Formula, Space group, System, Method, Remark, Result
amorphous In-Ga-Zn oxide (In:Ga:Zn = 3:1:1), -, "O atom (bonded to 4 In; 2.86 Å from the defect) at an O vacancy holding one H (charge +1; as H on metal; the missing O was bonded to 3 In and 1 Ga; nearest metals Ga at 1.7 Å, In at 2.3 Å, In at 2.6 Å, In at 2.7 Å and In at 3.3 Å)", r²SCAN, such values missed their lab check; a learned potential made the glass, quadrupole coupling C_Q of ¹⁷O 1.85 MHz; field-gradient asymmetry η 0.76
"amorphous multicomponent oxide with In, Ga and Zn cations in a mole ratio of 2:1:1", -, "O atom (bonded to 1 In, 1 Ga and 1 Zn at 1.85 to 2.19 Å), quenched structure 3, no defects", r²SCAN, such values missed their lab check; a learned potential made the glass, quadrupole coupling C_Q of ¹⁷O 3.47 MHz; field-gradient asymmetry η 0.47
surface reaction of acac ligands with adsorbed H2O2 to adsorbed Hacac and OOH on Rh(111), -, "Hacac: acetylacetone (enol), acac: acetylacetonate", harmonic transition-state theory on optB88-vdW//rev-vdW-DF2, "the same calculation in rev-vdW-DF2 missed its lab check on barriers; a bond is so stretched that an adsorbate may be little more than its pieces; the path may rise further; only an estimate, as no saddle converged", "log10 of the backward rate constant in s⁻¹ (300 °C, per site at unit coverages) 11.6"
alpha-quartz SiO2, P3221, "C on O's site next to Ge on Si's site, charge -1, spin 1/2, about C1 symmetry, nucleus: Si with 3 O at 1.63 to 1.65 Å and 1 C at 1.76 Å, 1.76 Å from the atom with the most spin", HSE, -, net spin on the atom (in its Voronoi cell) 0.039 electrons; net s spin on the atom (in its PAW sphere) -0.005 electrons; net p spin on the atom (in its PAW sphere) 0.001 electrons; net d spin on the atom (in its PAW sphere) 0.014 electrons
a free-standing (011) film of 8 cation layers cut from polar orthorhombic (Pca21) HfO2, -, "polar axis c, with 2 × (OH⁻ added on the positive face and H⁺ added on the negative face) per 37 Å² cell", one-shot HSE06 on r²SCAN+rVV10 orbitals and geometries, not checked against measurements; includes the effect of the field from its faces' net charge; it may have no barrier to the lower form; only metastable, "excess energy per surface area (mean of both faces, relative to the crystal and free H2O at 0 K) 1.132 J/m²; energy relative to the bulk monoclinic (P21/c) phase and free H2O at 0 K 399.7 meV per cation"
zinc-blende CdS, -, "Ta replacing Cd, optimal growth conditions for doping, Ta at -0.63 eV and Cd at 0 eV on a chemical-potential scale where the pure elements are 0", r²SCAN with HSE06 band edges, an unsure finite-size correction; not checked against measurements, formation energy with Fermi level at valence band top (charge +3) -2.23 eV; formation energy with Fermi level in mid gap 0.93 eV
Cu, #225, substitutional Ag on the Cu site at the (111) extrinsic stacking fault, RPBE on r²SCAN geometries, not checked against measurements, "segregation energy (on the site nearest the fault plane, negative if bound) -0.007 eV; segregation energy (on the lowest site near the fault, negative if bound) -0.009 eV"
"N2 adsorbed on bare θ-TaN(0001), ending in Ta", -, "coverage 1.12 per nm², intact", RPBE, "the same calculation in r2SCAN+rVV10 missed its lab check; the surface is metastable, as it has a lower form", adsorption energy (negative if bound) -1.98 eV
"monoclinic ZrO2(-111), hydroxylated (4.5 bridging OH per nm²)", -, "reaction O-H* + Hf(NMe2)4 → O-Hf(NMe2)3* + HNMe2 (Hf(NMe2)4 = tetrakis(dimethylamido)hafnium) at a full inhibitor layer of trimethoxy(propyl)silane (bound by Si(nPr)(OMe)3 + H* → SiC5H13O2* + CH4O; 2.3 per nm²), 1.33 nm² periodic slab model", r²SCAN+rVV10, "not checked against measurements; from a constrained structure, not a true saddle", "transition-state energy (relative to the separated reactants) 3.01 eV; activation barrier (from the adsorbed state) 3.68 eV; shift of the transition-state energy by the inhibitor (inhibited less uninhibited surface, each at its best site) 5.49 eV"
"MoCl5 adsorbed on hydroxylated rutile SnO2(110), with 4.7 terminal OH and 4.7 bridging OH per nm²", -, "molecular adsorbate, areal density 0.78 nm⁻²", r²SCAN+rVV10, -, "shortest bond from adsorbate Mo to surface O 2.08 Å; shortest hydrogen bond (O-H···Cl, from the surface's H to the acceptor) 2.23 Å; largest change in Mo-Cl bond length on adsorption 0.114 Å"
gas-phase DEA reaction e⁻ + PbF → Pb + F⁻, -, -, ωB97M-V//ωB97X-D3(BJ), not checked against measurements; an atom's spin-orbit lowering may be too small, thermochemical threshold energy at 0 K 0.80 eV
"Sn–Pb pair (neutral atoms, isolated)", -, "lowest electronic state found, unrestricted calculation", scalar-relativistic CCSD(T), unlike r2SCAN's, net number of unpaired spins (2.2 Å apart) 0.00
the gas-phase reaction PCl2(OEt) → PCl2 + OEt, -, -, ωB97M-V//PBE0-D3(BJ), not checked against measurements, bond dissociation enthalpy at 298 K 365.8 kJ/mol; Gibbs energy of reaction at 298 K and 1 bar 309 kJ/mol; Gibbs energy of reaction at 500 K and 1 bar 269 kJ/mol; Gibbs energy of reaction at 700 K and 1 bar 230 kJ/mol
Nb, #229, Ge replacing Nb at the peak of the γ-surface path for a 1/2[1-11] displacement on (110), PBEsol on r²SCAN geometries, not checked against measurements, "segregation energy (on the site nearest the fault plane, negative if bound) -0.133 eV"
otherwise H-terminated Si(110), -, "band of the Ge-H stretch of GeH bonded to Ge and two Si (one mode per cell) at the reacting site before the step Cl* + H* → HCl(g) (at two bonded surface atoms (Ge-Cl and Ge-H)), slab model with a cell area of 1.3 nm²", rev-vdW-DF2, not checked against measurements, "infrared intensity (per cell, field normal to the surface) 11 km/mol"
atomic H adsorbed on bare Cu2O(111), -, coverage 0.81 per nm², r²SCAN+rVV10, "distant slab atoms move, so it may depend on the cell's size; the surface is metastable, as it has a lower form", deformation energy of the surface 0.24 eV; interaction energy of the deformed adsorbate and surface -2.62 eV; nonlocal dispersion term of the adsorption energy -0.03 eV; zero-point energy change on adsorption 0.18 eV; highest harmonic wavenumber of the adsorbate 1748 cm-1
amorphous In-Ga-Zn oxide (In:Ga:Zn = 2:1:2), -, "Zn atom (neighbours O at 1.93, 1.97, 2.04 and 2.04 Å; nearest metal Zn at 2.97 Å; 3.81 Å from the defect) at an O vacancy (charge +2; the missing O was bonded to 2 Ga and 1 Zn; nearest metals Zn at 2.1 Å, Ga at 2.3 Å, Ga at 2.8 Å, Zn at 3.1 Å and In at 3.1 Å)", HSE06 ΔSCF on r²SCAN geometries, "not checked against measurements; a learned potential made the glass; without the cell's charged background, about 0.2 eV higher per unit of positive charge", core-level Zn 2p binding-energy shift (relative to its element's mean in the defect-free film) -0.17 eV
"amorphous multicomponent oxide with In, Ga and Zn cations in a mole ratio of 1:2:1", -, "In atom (with a share of the trapped electrons; neighbours O at 2.16, 2.34, 2.40 and 2.64 Å; nearest metal Ga at 2.94 Å; 2.52 Å from the defect) at an O vacancy holding one H (charge -1; as H on metal; the missing O was bonded to 1 In and 2 Ga; nearest metals Ga at 1.9 Å, In at 2.5 Å, Ga at 2.7 Å, In at 3.0 Å and In at 3.6 Å)", HSE06 ΔSCF on r²SCAN geometries, "not checked against measurements; a learned potential made the glass; metals trap two of the electrons, and in HSE06 such forms are almost never as stable as charge +1; includes a lasting rearrangement of the glass; without the cell's charged background, about 0.2 eV higher per unit of positive charge", core-level In 3d binding-energy shift (relative to its element's mean in the defect-free film) -0.77 eV
formation of cyclo[C(CH2CH3)CH2CH2CH2CH2CH]* and H* from cyclo[C(CH2CH3)CH2CH2CH2CH2CH2]* on the Ru(10-15) facet, -, -, harmonic transition-state theory on rev-vdW-DF2, this method missed its lab check on barriers, "log10 of the forward rate constant in s⁻¹ (200 °C) 11.5; log10 of the forward rate constant in s⁻¹ (300 °C) 11.8; log10 of the forward rate constant in s⁻¹ (400 °C) 12.1; log10 of the backward rate constant in s⁻¹ (300 °C, per site at unit coverages) 4.6"
MoP, #187, -, RPBE on rescaled r²SCAN geometries, not checked against measurements, bulk ballistic conductance per area at 300 K (along [10-10]) 0.597 ×10¹⁵ S/m²
TiN(001)/a-HfO2/TiN(001) (+5.2 O/nm²), -, Ti atom (bonded to 6 N at 1.74 to 2.55 Å; bonded to the added N; 0.3 Å outside the electrode's outer plane) at N on O's site (2.1 Å into the amorphous HfO2 from the electrode's outer plane) in a stack, PBEsol ΔSCF on r²SCAN geometries, "atoms' shifts narrowly missed their lab check; one small model of the interface; the stack has a lower, rebuilt form", "core-level Ti 2p3/2 binding energy (from the Fermi level, calibrated to one measured line) 455.46 eV; core-level Ti 2p binding-energy shift (relative to the mean line inside the electrode without the defect) -0.05 eV; initial-state part of the Ti 2p shift (relative to the mean line inside the electrode without the defect) -0.78 eV; final-state (screening) part of the Ti 2p shift (relative to the mean line inside the electrode without the defect) 0.73 eV"
amorphous In-Ga-O with In:Ga = 1:1, -, "O atom (bonded to 4 In; 3.99 Å from the defect) at interstitial H (charge -1; as H on metal; nearest metals In at 1.9 Å, In at 2.3 Å, In at 2.7 Å, In at 3.2 Å and Ga at 3.4 Å)", r²SCAN, such values missed their lab check; a learned potential made the glass; usually not the lowest form at this charge, quadrupole coupling C_Q of ¹⁷O -2.30 MHz; field-gradient asymmetry η 0.59
Al, #225, substitutional W on the Al site at the (111) intrinsic stacking fault, RPBE on rescaled r²SCAN geometries (VASP), not checked against measurements; a relaxation didn't converge; the reference site may not be converged, "segregation energy (on the site nearest the fault plane, negative if bound) 0.026 eV; segregation energy (on the lowest site near the fault, negative if bound) -0.067 eV"
pristine (10-10) facet of β-phase Si3N4, -, "etch step SF4(g) → F (on 1 Si) + SF3 (on 2 N), with the surface's N-Si and N-Si parted (SF4 breaking its S-F bond), lateral cell size: 1.32 nm²", r²SCAN+rVV10, not checked against measurements, reaction energy (from the separated reactants to the product) -4.47 eV